With r²SCAN, we obtain for a (11-26)-oriented surface of Mn3CrSe6 (R-3, No. 148) a WF of 5.18 eV.